Simulation summary

ordered Hf0.5Zr0.5O2 (#7), pair made of aluminum substituting for hafnium and nitrogen substituting for oxygen, polar orthorhombic phase, Hf and Zr in alternate (001) planes, charge +3, spin 1/2, on the O site with 2 Hf and 1 Zr at a mean 2.11 Å, about C1 symmetry, nucleus: Zr with 7 O at 2.05 to 2.32 Å, 3.11 Å from the atom with the most spin; PBEsol on HSE06 geometries (remark: the isotropic part lacks core polarization); axial ⁹¹Zr hyperfine coupling b (A∥ = a + 2b) -3.70 MHz
m-zirconia, pair made of nitrogen substituting for oxygen and niobium substituting for zirconium, charge +1, spin 1/2, on the O site with 3 Zr at a mean 2.09 Å, about C1 symmetry, nucleus: Zr with 6 O at 2.03 to 2.27 Å and 1 N at 2.25 Å, 2.25 Å from the atom with the most spin; HSE06 (remark: hardly checked against measurements for such a metal; this charge is never the stable one; the isotropic part lacks core polarization); axial ⁹¹Zr hyperfine coupling b (A∥ = a + 2b) 0.49 MHz
quartz (silica) (#154), pair made of boron substituting for silicon and zirconium substituting for silicon, charge 0, spin 1/2, about C1 symmetry, nucleus: Zr with 5 O at 1.91 to 2.84 Å, part of the defect, 2.06 Å from the atom with the most spin; DD-PBE0 on HSE06 geometries (remark: the isotropic part lacks core polarization); axial ⁹¹Zr hyperfine coupling b (A∥ = a + 2b) -5.19 MHz
ZrSiO4 (I41/amd), vacancy of O next to interstitial H, charge 0, spin 1/2, about Cs symmetry, nucleus: Zr with 7 O at 2.14 to 2.29 Å, with the most spin; PBEsol on HSE06 geometries (remark: hardly checked against measurements for such a metal; this charge is never the stable one; the orbital term is left out, and may be large; the isotropic part lacks core polarization); axial ⁹¹Zr hyperfine coupling b (A∥ = a + 2b) -14.3 MHz